Computed values

ScGa2AlN4 (Pm) (+2.25% shear strain between [100] and [010]) was studied in DFT (r2SCAN), where its average electron effective mass equals 0.28 m_0. rhombohedral YLaSbP (#160) was studied in DFT (r2SCAN), where its c33 equals 114.5 GPa, its c44 equals 56.45 GPa, its isotropic Poisson ratio (VRH) equals 0.247, its longitudinal wave velocity of the polycrystalline aggregate equals 4.776 km/s, its transverse elastic wave velocity in the polycrystal equals 2.769 km/s and its Debye temperature from elastic constants equals 298.7 K.